Crystal; Symmetry; Theory; Result
Ba₃SnO₅; I4/mcm, tetragonal; r²SCAN; "gap slope with pressure 16.4 meV/GPa; calculated gap slope with log volume -1.11 eV; calculated least direct gap slope with log volume -1.11 eV; hydrostatic bulk modulus 67.3 GPa"
Zn₂SnGeP₄; I4̄, tetragonal; r²SCAN; "gap slope with pressure 25.0 meV/GPa; calculated gap slope with log volume -1.97 eV; hydrostatic bulk modulus 78.6 GPa"
CoC8O4F4·4H2O; P-1; r2SCAN+U+rVV10; "gap slope with pressure -175 meV/GPa; calculated gap slope with log volume 3.99 eV; calculated least direct gap slope with log volume 4.41 eV; log moment slope with log volume -0.01; hydrostatic bulk modulus 22.9 GPa"
Ca₂[B₃O₃(OH)₆](OH)·3H₂O; P1̄, triclinic; r²SCAN; "gap slope with pressure 136 meV/GPa; calculated gap slope with log volume -7.10 eV; calculated least direct gap slope with log volume -7.36 eV; hydrostatic bulk modulus 52.1 GPa"